formula	symmetry	case	theory	hole mass (harmonic mean over directions) [m_e]
Nb2MoO8	Cmm2, #35	pressurized to 2.5 GPa	DFT-r2SCAN	2.242